hexagonal Ca$_3$STe$_2$ (space group P6$_3$/mmc, hexagonal) was studied in LDA (remark: doubtful: it includes the strain energy of another functional's geometry), where its ΔH$_f$ equals -1.81 eV atom⁻¹. orthorhombic B$_2$NbNi (space group Pnma, orthorhombic) was studied in r²SCAN, where its ΔH$_f$ equals -0.67 eV atom⁻¹.